{"formula": "a-HfO2/a-SiO2 stack", "case": "Hf atom (bonded to 6 O at 1.92 to 2.58 Å; 2.2 Å from the defect's centre; 4.7 Å into the amorphous HfO2 from the interface) at an O vacancy (charge +2; 5.5 Å into the amorphous HfO2 from the interface) in a stack", "xc": "r2SCAN ΔSCF on HSE06 geometries", "remark": "atoms' shifts narrowly missed their lab check; one small model of the interface; the frozen core made Hf's shifts 21% too large in test molecules", "core-level Hf 4f binding-energy shift (relative to the same atom without the defect) [eV]": 0.61}
{"formula": "monoclinic HfO2", "sg": "P21/c", "case": "Li on Hf's site, charge -3, atom: Hf with 7 O at 1.97 to 2.33 Å, 3.0 Å from the defect", "xc": "HSE06 ΔSCF on r2SCAN geometries", "remark": "such values missed their lab check, which had only other elements; the frozen core may make Hf's shifts 10 to 20% too large", "core-level Hf 4f binding-energy shift (relative to the perfect crystal) [eV]": -0.88}
{"formula": "monoclinic HfO2(010) between TiN(001) electrodes with 7.5 more O per nm²", "case": "Hf atom (bonded to 7 O at 2.04 to 2.38 Å; 2.1 Å from the defect's centre; 3.2 Å into the monoclinic HfO2(010) from the electrode's outer plane) at an O vacancy (2.1 Å into the monoclinic HfO2(010) from the electrode's outer plane) in a stack", "xc": "PBEsol ΔSCF on r2SCAN geometries", "remark": "atoms' shifts narrowly missed their lab check; one small model of the interface; includes a wider rearrangement of the stack; the shift's zero is unsure by a few tenths of an eV; the frozen core made Hf's shifts 21% too large in test molecules", "core-level Hf 4f binding-energy shift (relative to the mean line 3 to 5.5 Å from the metal in the monoclinic HfO2(010) without the defect) [eV]": 0.37, "initial-state part of the Hf 4f shift (relative to the mean line 3 to 5.5 Å from the metal in the monoclinic HfO2(010) without the defect) [eV]": 0.46, "final-state (screening) part of the Hf 4f shift (relative to the mean line 3 to 5.5 Å from the metal in the monoclinic HfO2(010) without the defect) [eV]": -0.09}
{"formula": "ordered Hf0.5Zr0.5O2", "sg": "Pc, monoclinic", "case": "substitutional nitrogen impurity at the oxygen site (N_{O}), polar orthorhombic phase, Hf and Zr in alternate (001) planes, charge -1, on the O site with 2 Hf at 2.12 to 2.24 Å and 2 Zr at 2.15 to 2.26 Å, atom: Hf with 6 O at 2.05 to 2.25 Å and 1 N at 2.09 Å, 2.1 Å from the defect", "xc": "HSE06 ΔSCF on r2SCAN geometries", "remark": "such values missed their lab check, which had only other elements; the frozen core may make Hf's shifts 10 to 20% too large", "core-level Hf 4f binding-energy shift (relative to the perfect crystal) [eV]": -0.58}